Calculated properties

compound & symmetry & case & method & result \\
\hline
tetragonal NbCuGa$_2$(001) & P4/mmm, tetragonal & terminated by half a layer of Ga, with NbCu beneath & r²SCAN & displacement of surface gallium atoms away from the middle of the slab -0.17 Å \\
trigonal LaAl$_2$Ge$_2$ & P$\bar{3}$m1, trigonal & point defect V$_{La}^{0}$, La-rich & r²SCAN & energy of formation 2.82 eV \\
KBH4 & P42/nmc & Dy on K's site & r2SCAN with HSE06 band edges & zero-phonon line energy E$_{ZPL}$ for capture of a hole by the defect with charge +1 4.75 eV; Franck-Condon shift d$_{FC}$ for capture of a hole by a center of charge +1 0.74 eV; mean phonon energy of the q → q + 1 hole-capture transition with q = +1 74 meV; Huang–Rhys factor S (lower bound, hole capture, q = +1) 10.0; classical barrier for nonradiative hole capture in charge state +1 5.44 eV; photoluminescence peak energy for radiative recombination of a valence-band hole with the defect in charge state +1 4.01 eV \\
beta-PbO & - & point defect V$_{Pb}$, optimal growth conditions for forming the defect & r2SCAN+rVV10 with HSE06 band edges & formation energy at the VBM for charge state +3 0.48 eV; formation energy at the VBM for charge state 0 3.10 eV; formation energy at the VBM for charge state -2 4.55 eV \\
orthorhombic NaAlI$_4$(100) & Pnma, orthorhombic & terminated by 2 I, with Na beneath, from the bulk band edges & HSE06 & ionization potential (IP) 6.84 eV \\
orthorhombic ordered W$_{0.5}$Mo$_{0.5}$S$_2$ & Amm2, orthorhombic & point defect H$_{i}$ & HSE06 & (+/0) level relative to the valence band maximum 0.95 eV; (+/0) level's depth below the conduction band minimum 0.58 eV; (0/-) level relative to the valence band maximum 1.31 eV; (0/-) level's depth below the conduction band minimum 0.22 eV \\
CdZnSe2 & R3m & (11-20) surface, ending in CdZnSe2 over CdZnSe2, from the bulk band edges & HSE06 & ionization potential (IP) 6.09 eV \\
Zn4BeS5 & I-4m2 & Al on Zn's site, site 4e at 0 0 0.2 & DD-RSH-CAM & (+/-) level relative to the valence band maximum 4.23 eV; (+/-) level's depth below the conduction band minimum 0.24 eV \\